{"formula": "m-HfO₂", "case": "calcium–titanium complex (Ca(Hf)–Ti(Hf)), charge -1, spin 1/2, about C1 symmetry, nucleus: O with 3 Hf at 2.05 to 2.13 Å, 2.73 Å from the atom with the most spin", "xc": "PBEsol on HSE06 geometries", "remark": "this charge is never the stable one", "isotropic part of the ¹⁷O hyperfine tensor [MHz]": -2.73, "electron–nuclear dipolar coupling constant T for ¹⁷O (A∥ = A_iso + 2T) [MHz]": -4.99, "site spin magnetisation (Voronoi-cell integration) [electrons]": 0.030}